{"compound": "PtCoMoV", "space_group": "Pmmm, no. 47", "method": "r²SCAN", "ε_2 at 3 eV excluding the intraband (Drude) term": 26, "ε_2 at 5 eV excluding the intraband (Drude) term": 8.2}
{"compound": "Al2MoTi8", "space_group": "C2/m, no. 12", "method": "r²SCAN", "average Ti Bader charge [e]": 0.56, "average Mo Bader charge [e]": -2.12, "average Al Bader charge [e]": -1.18}